Crystal, Space group, System, Functional, Remark, WF [eV]
MgYPt2Si2, P-3m1, "(11-20) surface, 4.2 Å film", v2-sregTM, -, 4.2
MgV5Ru6, -, "thin film exposing the (001) face, t_film ≈ 13 Å, surface ∥ parent {110}_cubic", rev-vdW-DF2, -, 5.1
V2MoFe, #225, "(110) surface, 4.1 Å thick", DFT-r2SCAN, -, 4.5
YRu2GeSi, #107, "(100) surface, 6.2 Å thick", r2SCAN+rVV10, -, 4.5
Sc3MnAl3Si2, #189, "(10-10) surface, 22.8 Å thick", DFT-r2SCAN, not the ground state, 3.3
TaPd3, #11, "(100) surface, 9.5 Å thick", DFT-HSE06, -, 4.7
TaPt2Se3Te3, Cm, "(010) surface, 3.8 Å film", DFT-HSE06, -, 5.6
YMn4Si2, #65, "(100) surface, 9.6 Å thick", DFT-PBEsol, -, 4.5
ScPd, #63, "(001) surface, 8.9 Å thick", HSEsol, -, 3.9
Ru3CoNiAl5, #99, "(110) surface, 6.3 Å thick", DFT-PBEsol, -, 4.9
Y2Au2Pb, -, "(100) film, about 8 Å thick, with Cu for the outermost Au", DFT-PBEsol, -, 3.5
Co2ZnAl3, #123, "(110) surface, 8.1 Å thick", HSEsol, doubtful, 4.6